Simulation summary

- the fourth transition state in the aqueous cleavage of the Hf-O bond of Hf(OH)3-OTi(OH)3 (a cluster model of doped or mixed HfO2) by H2O2 (keeping its O-O bond), 3 further explicit waters, etchant at 1 mol/L, a path on which the metal first binds the new group; at this point: Hf-O breaks: ωB97M-V/SMD//B3LYP-D4 WBI of the Hf–O bond to the leaving group 0.10, IAO partial charge of the central Hf 1.73 e, intrinsic atomic orbital (IAO) charge of the departing oxygen -0.78 e